DFT results

Cs3PuO4(OH)2·H2O (No. 14) by DFT-r2SCAN => elastic constant (C46) 0.5 GPa
PuRbF4 (No. 62) by DFT-r2SCAN => energy above hull 0.0 meV/atom, cohesive energy 5.03 eV/atom, density 6.91 g/cm³, formation energy with spin-orbit coupling -3.764 eV/atom